{"formula": "gas-phase reaction Rh2Cl2(CO)4 → Rh2Cl2(CO)3 + CO", "xc": "rev-vdW-DF2//PBE0-D3(BJ)", "remark": "not checked against measurements", "reaction enthalpy at 298 K [kJ/mol]": 224.7}
{"formula": "SiH3SiH(ads) → SiH3(ads) + SiH(ads) on Si-terminated t-MoSi2(112)", "xc": "optB88-vdW//rev-vdW-DF2", "remark": "the same calculation in rev-vdW-DF2 missed its lab check", "activation barrier from the adsorbed reactant [eV]": 0.69}
{"formula": "reaction CH3* → CH2* + H* on Al/Ni-terminated NiAl(110) precovered with 8.5 CH3 per nm²", "case": "periodic surface cell of 0.94 square nanometres", "xc": "harmonic transition-state theory on optB88-vdW//rev-vdW-DF2", "remark": "the same calculation in rev-vdW-DF2 missed its lab check on clean surfaces' barriers; the layer rearranges into a higher form than its reference, and a lower one may exist", "log10 of the forward rate constant in s⁻¹ (200 °C)": 4.9, "log10 of the forward rate constant in s⁻¹ (300 °C)": 6.4, "log10 of the forward rate constant in s⁻¹ (400 °C)": 7.4, "log10 of the backward rate constant in s⁻¹ (300 °C, per site at unit coverages)": 7.6}
{"formula": "a-SiO2, surface OH number density = 4.1 per nm²", "case": "etch step (*O)2SiF2 + HF(g) + HF(g) → (*O)SiF3 + *OH + HF(g) (HF breaking the Si-O back bond, with a second HF as the proton's relay), initial Si site coordination: 2 F at 1.58/1.58 Å + 2 O at 1.59/1.61 Å, A_cell = 1.45 nm²", "xc": "ωB97M-V//r2SCAN+rVV10 with a CCSD(T) cluster correction", "remark": "r2SCAN+rVV10 missed its lab check on barriers; a better way to the gas may need less; one patch of a glass that a learned potential made; one site of one small amorphous model; the reference surface relaxed to a lower form; the surface is metastable, as it has a lower form", "overall barrier (largest rise from any state to a later one, desorption included) [eV]": 1.07}